First-principles data

1. ordered Ge<sub>0.25</sub>Si<sub>0.75</sub> (space group I-42d): HSE lattice constant a 5.494 angstrom, cell parameter along the c axis 10.99 angstrom, crystallographic density D<sub>x</sub> 3.142 g cm⁻³, mean nearest-neighbour distance 2.368 angstrom, minimum first-shell distance around Ge 2.402 angstrom, longest Ge bond length in the first coordination shell 2.402 angstrom
2. Sc<sub>3</sub>VO<sub>4</sub>Br<sub>4</sub> (space group Fmm2), at a pressure of 6 GPa: r2SCAN+D3(BJ) lattice constant a 6.913 angstrom, b-axis length 7.658 angstrom, cell parameter along the c axis 15.92 angstrom, crystallographic density D<sub>x</sub> 4.488 g cm⁻³, mean nearest-neighbour distance 2.181 angstrom, minimum first-shell distance around V 1.957 angstrom
3. rubidium potassium palladium hydride (RbKPdH<sub>2</sub>) (space group I4mm): r²SCAN lattice constant a 4.211 angstrom, cell parameter along the c axis 12.55 angstrom, crystallographic density D<sub>x</sub> 3.477 g cm⁻³, mean nearest-neighbour distance 2.168 angstrom
4. Cu<sub>2</sub>GeSSe<sub>2</sub> (space group Cmc2<sub>1</sub>), +1.2% isotropic strain within the (010) plane: r²SCAN lattice constant a 11.72 angstrom, b-axis length 6.600 angstrom, cell parameter along the c axis 6.425 angstrom, crystallographic density D<sub>x</sub> 5.209 g cm⁻³, mean nearest-neighbour distance 2.309 angstrom, minimum first-shell distance around Se 2.360 angstrom
5. Pb<sub>4</sub>Cd<sub>2</sub>Se<sub>5</sub>Te (space group P-3m1), -0.75% isotropic strain within the (0001) plane: HSE lattice constant a 4.262 angstrom, cell parameter along the c axis 21.17 angstrom, crystallographic density D<sub>x</sub> 7.857 g cm⁻³, mean nearest-neighbour distance 3.002 angstrom, minimum first-shell distance around Te 3.024 angstrom, longest Te bond length in the first coordination shell 3.024 angstrom
6. calcium indium tin oxide (CaIn<sub>2</sub>SnO<sub>6</sub>) (space group R3), at a pressure of 6 GPa: HSE lattice constant a 5.468 angstrom, cell parameter along the c axis 14.49 angstrom, crystallographic density D<sub>x</sub> 6.429 g cm⁻³, mean nearest-neighbour distance 2.085 angstrom, minimum first-shell distance around Ca 2.226 angstrom, longest Ca bond length in the first coordination shell 2.408 angstrom
7. Ca2SnSe2S (space group Imm2): r²SCAN lattice constant a 4.167 angstrom, b-axis length 5.910 angstrom, cell parameter along the c axis 12.57 angstrom, crystallographic density D<sub>x</sub> 4.170 g cm⁻³, mean nearest-neighbour distance 2.919 angstrom, minimum first-shell distance around Sn 2.954 angstrom
8. Pt<sub>4</sub>S<sub>2</sub>Se<sub>5</sub>Te (space group P3m1), +0.5% isotropic strain within the (0001) plane: r2SCAN+D3(BJ) lattice constant a 3.742 angstrom, cell parameter along the c axis 20.58 angstrom, crystallographic density D<sub>x</sub> 9.096 g cm⁻³, mean nearest-neighbour distance 2.503 angstrom, minimum first-shell distance around S 2.447 angstrom, longest S bond length in the first coordination shell 2.449 angstrom
9. aluminum silicide (Al<sub>6</sub>Si<sub>5</sub>) (space group R-3c): HSE lattice constant a 11.28 angstrom, cell parameter along the c axis 11.47 angstrom, crystallographic density D<sub>x</sub> 2.381 g cm⁻³, mean nearest-neighbour distance 2.458 angstrom, minimum first-shell distance around Si 2.371 angstrom, longest Si bond length in the first coordination shell 2.597 angstrom
10. SnFBr (space group C2/m), at a pressure of 8 GPa: rVV10 lattice constant a 5.683 angstrom, b-axis length 5.683 angstrom, cell parameter along the c axis 7.245 angstrom, crystallographic density D<sub>x</sub> 6.178 g cm⁻³, (V − V<sub>0</sub>)/V<sub>0</sub> -13.93 %
11. Pb<sub>2</sub>Cd<sub>2</sub>S<sub>3</sub>Te (space group Pm), ε_[010] = +3%, uniaxial: r²SCAN lattice constant a 7.329 angstrom, b-axis length 4.427 angstrom, cell parameter along the c axis 7.564 angstrom, crystallographic density D<sub>x</sub> 5.843 g cm⁻³, mean nearest-neighbour distance 2.629 angstrom, minimum first-shell distance around Pb 2.755 angstrom
12. niobium sulfide (NbS<sub>2</sub>) (space group Cm): r2SCAN+D3(BJ) lattice constant a 5.771 angstrom, b-axis length 3.332 angstrom, cell parameter along the c axis 6.366 angstrom, crystallographic density D<sub>x</sub> 4.470 g cm⁻³, mean nearest-neighbour distance 2.472 angstrom, average distance between Nb and its 6 nearest neighbours 2.472 angstrom; vs expt.: NbS2 (rhombohedral, R3m): density 4.4 g/cm³ (298 K)
13. CdHg3ZnSe5 (space group Imm2), at 2 GPa: r²SCAN lattice constant a 4.224 angstrom, b-axis length 4.224 angstrom, cell parameter along the c axis 30.23 angstrom, crystallographic density D<sub>x</sub> 7.231 g cm⁻³, mean nearest-neighbour distance 2.578 angstrom, minimum first-shell distance around Cd 2.617 angstrom
14. magnesium scandium tantalum oxide (Mg<sub>2</sub>ScTaO<sub>6</sub>) (space group R3), +1.5% isotropic strain within the (0001) plane: r²SCAN lattice constant a 5.279 angstrom, cell parameter along the c axis 13.90 angstrom, crystallographic density D<sub>x</sub> 5.501 g cm⁻³, mean nearest-neighbour distance 2.010 angstrom, minimum first-shell distance around Ta 1.943 angstrom, longest Ta bond length in the first coordination shell 2.070 angstrom
15. indium oxide (InO) (space group I4/mmm), -1% isotropic strain within the (001) plane: r²SCAN lattice constant a 3.884 angstrom, cell parameter along the c axis 9.577 angstrom, crystallographic density D<sub>x</sub> 6.015 g cm⁻³, mean nearest-neighbour distance 2.189 angstrom, minimum first-shell distance around O 2.189 angstrom, longest O bond length in the first coordination shell 2.189 angstrom
16. CsK2InCl6 (space group R3), -2% biaxial strain in the (0001) plane: r²SCAN lattice constant a 7.563 angstrom, cell parameter along the c axis 20.68 angstrom, crystallographic density D<sub>x</sub> 2.619 g cm⁻³, mean nearest-neighbour distance 2.726 angstrom, minimum first-shell distance around K 3.023 angstrom, longest K bond length in the first coordination shell 3.218 angstrom